First-principles data

According to r2SCAN meta-GGA, Mg3IrIn3 in P6_3/mmc has an imaginary part of the dielectric constant due to interband transitions at 0.5 eV of 61, an imaginary part of the dielectric constant due to interband transitions at 0.75 eV of 49, an imaginary part of the dielectric constant due to interband transitions at 1 eV of 41, an imaginary part of the dielectric constant due to interband transitions at 1.25 eV of 37, an imaginary part of the dielectric constant due to interband transitions at 1.5 eV of 32 and an imaginary part of the dielectric constant due to interband transitions at 2 eV of 25.